Within PET-OMat-S (machine-learned potential), hafnium on the platinum site in 1T-platinum disulfide (1 out of 9) (remark: doubtful: it includes the strain energy of another functional's geometry) is found to have a substitution energy of -2.9 eV.